At the r²SCAN level, an O atom (bonded to 4 In and 1 Zn; 2.58 Å from the defect) at an O vacancy (charge 0; the missing O was bonded to 2 In and 1 Ga; nearest metals Ga at 1.5 Å, In at 1.8 Å, In at 2.4 Å, Zn at 3.2 Å and Zn at 3.2 Å) in amorphous InGaZnO$_4$ generated with a cooling rate of 3 K/ps (remark: such values missed their lab check; a learned potential made the glass) shows a ¹⁷O quadrupolar coupling constant C_Q of -1.07 MHz and a η$_Q$ of 0.56.